Computed values

According to DFT (PBEsol), the band of the O-H stretch of hydrogen-bonded OH bonded to Ga and In (the lower in wavenumber of 2 such; one mode per cell) at the reacting site before the step O-H* + O-SiH2(NEt2)* → (O)2SiH2* + HNEt2 (earlier: SiH2(NEt2)2 binds at O-H and loses NEt2 as HNEt2) on a-InGaZnO$_4$ with 6.9 surface OH sites per nm² (1.2 nm² per periodic cell) (remark: such values missed their lab check in r2SCAN+rVV10; one small patch, and a learned potential made the glass) has a harm. freq. of 2989 cm^-1.

According to DFT (PBEsol), the band of the O-H stretch of hydrogen-bonded OH bonded to Si (one mode per cell) at the reacting site after the step O-Ru(C5H5)* + HCOOH → O-Ru(O2CH)* + CpH (earlier: RuCp2 binds at O-H and loses Cp as CpH) on α-cristobalite SiO$_2$(101) with a single-silanol density of 4.9 nm⁻² (1.6 nm² per periodic cell) (remark: such values missed their lab check in r2SCAN+rVV10; the product may have lower forms) has a harm. freq. of 3243 cm^-1.

According to DFT (PBEsol), the band of the rock of CH3 bonded to Si (mixed with the antisymmetric Si-C stretch of CH3 bonded to Si; the 2nd highest in wavenumber of 3 such; 2 modes per cell) at the reacting site after the step SiMe3(NMe2) → SiMe3* + NMe2* on bare Al(111) (1.1 nm² cell) (remark: such values missed their lab check in r2SCAN+rVV10; the product may have lower forms) has an intensity-weighted centroid of the harmonic frequencies of 699 cm^-1.

According to RPBE at r2SCAN's lattice, Si$_{Hf}$–Ti$_{Hf}$ in baddeleyite-type hafnium oxide (charge -1, C1 symmetry, local vibrational mode: the 2nd highest of 3, mainly a stretch of O-Si) (remark: its lab check passed, but had no case like this) has a harm. freq. of 852 cm^-1.

At the rev-vdW-DF2 level, the band of the wag of CH2 bonded to C and three Mo (one mode per cell) at the reacting site before the step Et* → CH2=CH2* + H* (earlier: Et is adsorbed alone) on pristine Mo(110) slab (1.1 nm² per periodic cell) (remark: such values missed their lab check in r2SCAN+rVV10) shows a harm. freq. of 1161 cm^-1.

At the rev-vdW-DF2 level, the band of the symmetric Ru-C stretch of CH bonded to two C and Ru (one mode per cell) at the reacting site after the step RuCp2 → C10H9Ru* + H* (RuCp2 dissociates at a C-H bond of a ring) on pristine Ru(0001) slab (1.0 nm² per periodic cell) (remark: such values missed their lab check in r2SCAN+rVV10; the product may have lower forms) shows a harm. freq. of 334 cm^-1.

At the rev-vdW-DF2 level, the band of the antisymmetric deformation of SiH3 bonded to Si (2 modes per cell) at the reacting site after the step Si2H6(g) → Si2H5* + H* (at two neighbouring top atoms (bare Si and bare Si)) on otherwise H-terminated Si(111) (1.2 nm² per periodic cell) (remark: the product may have lower forms) shows an intensity-weighted centroid of the harmonic frequencies of 912 cm^-1.

According to rev-vdW-DF2, the band of the Si-N stretch of NH2 bonded to Si (3 modes per cell) at the reacting site before the step N-H* + RuCp2 → N-Ru(C5H5)* + CpH on (0001) surface of β-Si$_3$N$_4$ bearing 6.0 NH$_2$ and 6.0 NH per square nanometer (1.5 nm² per periodic cell) (remark: such values missed their lab check in r2SCAN+rVV10) has an intensity-weighted centroid of the harmonic frequencies of 810 cm^-1.

According to RPBE at r2SCAN's lattice, the Si$_{La}$ defect in A-lanthanum oxide (charge -1, Cs symmetry, local vibrational mode: the highest of 2, mainly a stretch of O-Si) (remark: its lab check passed, but had no case like this; the structure may be metastable in r2SCAN) has a harm. freq. of 642 cm^-1.

At the DFT (PBEsol) level, the band of the antisymmetric C-H stretch of CH3 bonded to N (the 2nd highest in wavenumber of 3 such; 12 modes per cell) at the reacting site after the step Hf(NMe2)4 → Hf(NMe2)3* + NMe2* on bare (10$\bar{1}$0) facet of GaN (1.0 nm² per periodic cell) (remark: the product may have lower forms) shows an intensity-weighted centroid of the harmonic frequencies of 2934 cm^-1.

At the RPBE level, As$_{Ge}$–O$_{i}$ in α-germanium (at the measured lattice, charge +1, C1 symmetry, local vibrational mode: the 2nd highest of 2) shows a harmonic mode frequency ω (64-site supercell, Brillouin zone sampled at one point) of 428 cm^-1.